Simulation summary

Crystal  Symmetry  Case  Method  Remark  Result
In4ZrTe4  P-1  +2% [001] uniaxial strain, lateral dimensions fixed  B3PW91  -  calculated band-gap energy 0.4 eV
Pb4Sn3S2Te5  Cm  -  PBEsol  -  a 19.21 Å; b lattice parameter 4.403 Å; cell length c 10.78 Å; crystallographic density D_x 7.425 g/cm³; nearest-neighbor distance averaged over all atoms 2.997 Å; conventional unit-cell parameter β 112.2 °
RhNi3  Pmmn  -  HSEsol  doubtful: the cell isn't fully relaxed  calculated band-gap energy 0.0 eV
Al2Se3S2  Cm  ε_[010] = +2%, uniaxial  vdW-DF-cx  -  calculated minimum vertical band gap 2.103 eV